Calculated properties

Compound, Space group, Case, Functional, Work function [eV]
Ca₃AlO (100) surface, "Pm3̄m, cubic", "outermost layer CaAl, subsurface Ca₂O", r²SCAN, 3.06
hexagonal Ni₂In (112̄0) surface, "P6₃/mmc, hexagonal", "outermost layer Ni₂In, subsurface Ni₂In", r²SCAN, 4.58